AM05 predicts that monoclinic TaZrW2C4 [P2/m] has a N(E) within ~0.2 eV of E_F of 0.340 states/eV per atom.
MACE-MPA-0 (machine-learned potential) predicts that Co9AgCu2 [P-1] (P-1 order with 67% unlike pairs) has an aggregate shear-wave velocity V_S of 2.881 km/s and a θ_D from elastic constants of 422.2 K.
r2SCAN+D3(BJ) predicts that monoclinic Ti2NbSnS8 [P2/m] has a V/N of 20.2 Å³ per atom.
LAK predicts that orthorhombic RuPd3Ni2Si3 [Amm2] (remark: doubtful: it includes the strain energy of another functional's geometry) has an enthalpy of formation of -0.44 eV atom⁻¹.
HISS gives trigonal LaNiO6Cl [P312] (remark: not the ground state) a G_Hill of 63.29 GPa, an E_VRH of 167.7 GPa, a C11 of 272.3 GPa, a C12 of 139.3 GPa, a C13 of 98.89 GPa and a C33 of 230.7 GPa.
LDA predicts that rhombohedral CaPd4O8 [R-3m] (+1.5% isotropic strain within the (0001) plane) has a V/N of 13.5 Å³ per atom.
mBJ predicts that monoclinic LuInCu2Te4 [P2/m] (remark: doubtful) has a m_e* of 0.18 m_e.
PBEsol gives cubic BaSnHf2O6 [Fm-3m] an enthalpy of formation of -2.99 eV atom⁻¹.